Simulation summary

one Cr atom on free-standing pristine monolayer 1H-WSe2, at 2% biaxial tension, where it lands, in a periodic sheet of 81 atoms
functional: HSE06+rVV10 on r²SCAN+rVV10 geometries
HOMO energy relative to the vacuum level on the atom's side: -4.03 eV
LUMO level, with the atom-side vacuum level as zero: -3.78 eV

Cs adatom on free-standing 1H-WSe2 monolayer with a WSe_6 vacancy, one W removed with all six nearest Se, adsorption configuration, supercell of 74 atoms excluding the adatom
functional: HSE06+rVV10 on r²SCAN+rVV10 geometries
HOMO energy relative to the vacuum level on the atom's side: -5.01 eV
LUMO level, with the atom-side vacuum level as zero: -4.35 eV